Simulation summary

When the reaction Ti(CH3)2Cp2(g) + SiH3N(CH3)2(g) → TiSi(s) + 16/7 CpH(g) + HN(CH3)2(g) + H2(g) + 4/7 CH4(g) is calculated with CCSD(T) with measured sublimation enthalpies and rev-vdW-DF2's formation energy of the solid, the ΔH_r at 298 K is 0.85 eV.
When the reaction WF6(g) + 6 SiH(CH3)3(g) → W(s) + 6 SiF(CH3)3(g) + 3 H2(g) is calculated with ωB97M-V with measured sublimation enthalpies (remark: this method missed its lab check), the ΔH_r at 298 K is -6.99 eV.
When the reaction Ru(EtCp)(dmpd)(g) + 9 CH3OH(g) → Ru(s) + 9 CO(g) + 14 CH4(g) (dmpd: 2,4-dimethylpentadienyl) is calculated with CCSD(T) with measured sublimation enthalpies, the ΔH_r at 298 K is -3.79 eV.
We ran ωB97M-V with measured sublimation enthalpies and rev-vdW-DF2's formation energy of the solid on the reaction MoH2Cp2(g) + 5 SiH2I2(g) → MoSi2(s) + 2 cyclo[CH(SiI3)CHCHCHCH](g) + SiI4(g) + 6 H2(g) (remark: this method missed its lab check) and found that its ΔH_r at 298 K is -2.51 eV.
When the reaction Ni(EtCp)2(g) + 14 H2O2(g) → Ni(s) + 14 CO2(g) + 23 H2(g) is calculated with ωB97M-V with measured sublimation enthalpies (remark: this method missed its lab check), the ΔH_r at 298 K is -38.49 eV.
When the reaction CoCp2(g) + 5/7 (CH3)3CNH2(g) → Co(s) + 15/7 CpH(g) + 5/7 CH3C(CH2)NH2(g) is calculated with ωB97M-V with measured sublimation enthalpies (remark: this method missed its lab check), the ΔH_r at 298 K is 0.44 eV.